DFT results

Lu-Zn-Al compound LuZnAl (space group No. 74) by SCAN+rVV10 (remark: doubtful: the average over energy may be far from the value at the Fermi level itself, and can even change the other way) => density of states within about 0.2 eV of the Fermi level 0.594 states/eV per atom
Cu-In compound Cu₂In (space group No. 15) by LDA => density of states within about 0.2 eV of the Fermi level 0.280 states/eV per atom
Mg-Hf-Co-Ga compound MgHfCoGa (space group No. 216) by vdW-DF2 => density of states within about 0.2 eV of the Fermi level 0.717 states/eV per atom, mean Fermi velocity 3.146 10⁵ m/s
YWF₆ (yttrium tungsten fluoride) (space group No. 225) by r2SCAN => density of states within about 0.2 eV of the Fermi level 1.693 states/eV per atom
Rh-Ir compound Rh₃Ir (space group No. 221), +3% uniaxial strain along [001], other dimensions held by GAM => density of states within about 0.2 eV of the Fermi level 1.568 states/eV per atom, mean Fermi velocity 4.196 10⁵ m/s, energy relative to the unstrained cell 13.28 meV/atom, uniaxial stress, positive in tension 10.83 GPa
PbSi₂Ge₃ (space group No. 44) by v2-sregTM => density of states within about 0.2 eV of the Fermi level 0.049 states/eV per atom
AgLaPt (space group P4/nmm) by HSE06 => density of states within about 0.2 eV of the Fermi level 0.369 states/eV per atom
η-AuSn4 (space group Ccce), -3% uniaxial strain along [100] by MVS => density of states within about 0.2 eV of the Fermi level 0.370 states/eV per atom